{"compound": "rhombohedral ordered Sc0.75In0.25N", "space_group": "R-3m", "system": "P = 20 GPa", "method": "PBEsol", "calculated lowest direct band-gap energy E_dir [eV]": 1.554}
{"compound": "trigonal ordered GaP0.25As0.75", "space_group": "P3m1", "method": "GFN1-xTB (tight binding)", "atomic volume [Å^3/atom]": 23.6}
{"compound": "orthorhombic SbNbF8", "space_group": "Cmmm", "method": "PBE0@PBE", "calculated band gap [eV]": 4.43}
{"compound": "tetragonal Sc2ZnAl", "space_group": "P4/mmm", "method": "PBE", "remark": "doubtful: it includes the strain energy of another functional's geometry", "ΔE_f [eV/atom]": -0.42}
{"compound": "rhombohedral BiAlS3", "space_group": "R3c", "method": "PBEsol", "lattice parameter along the a axis [Å]": 6.620, "lattice constant c [Å]": 16.55, "crystal density [g/cm^3]": 5.269, "mean nearest-neighbour (NN) spacing [Å]": 2.458, "shortest bond length from Al to its first coordination sphere [Å]": 2.386, "distance from Al to its farthest first-shell neighbor [Å]": 2.488}
{"compound": "cubic CsRbHfI6", "space_group": "F-43m", "method": "PBEsol", "ΔE_f [eV/atom]": -1.43}
{"compound": "monoclinic Mg3CdZn2S6", "space_group": "Pm", "method": "PBE", "electron effective mass m* [m_0]": 0.20}
{"compound": "rhombohedral YScIn2N4", "space_group": "R-3m", "method": "AM05", "calculated lowest direct band-gap energy E_dir [eV]": 1.867}
{"compound": "wurtzite AlAs", "space_group": "P63mc", "method": "PBEsol", "lowest zone-center optical phonon frequency (negative if imaginary) [cm⁻¹]": 67.08}
{"compound": "tetragonal Sr2ZrSnO6", "space_group": "P4/mmm", "method": "PBE", "calculated lowest direct band-gap energy E_dir [eV]": 2.735}
{"compound": "trigonal ordered CdSe0.5Te0.5", "space_group": "P3m1", "system": "P = 8 GPa", "method": "GW (G0W0 from PBE)", "calculated lowest direct band-gap energy E_dir [eV]": 1.076}
{"compound": "rhombohedral ordered Cs0.5Li0.5Cl0.5Br0.5", "space_group": "R3m", "system": "P = 1.5 GPa", "method": "HSE06@PBE", "calculated lowest direct band-gap energy E_dir [eV]": 5.368}
{"compound": "Zr2WMoS8", "space_group": "P3m1", "system": "+1.5% uniaxial strain along [1-100]", "method": "GFN1-xTB (tight binding)", "remark": "doubtful: it relaxed to a cell whose proportions differ from the given one's by over 8%", "total energy per atom referenced to zero strain [meV per atom]": 1.500, "σ (uniaxial, tension positive) [GPa]": 1.657}
{"compound": "CrMoCN", "space_group": "P-6m2", "system": "at 2 GPa", "method": "LDA", "calculated band gap [eV]": 0.00}
{"compound": "rhombohedral MnGeO3", "space_group": "R3c", "system": "P = 2.5 GPa", "method": "r2SCAN", "remark": "not the ground state", "net magnetization [μB per atom]": 1.00}
{"compound": "monoclinic SnSi2Ge3", "space_group": "Cc", "method": "PET-OMat-S (machine-learned potential)", "G_VRH [GPa]": 42.03, "E_Hill [GPa]": 102.5, "highest Γ-point phonon frequency of the simulation cell [cm⁻¹]": 382.8, "ΔE vs. Imm2 order [meV per atom]": -3.099}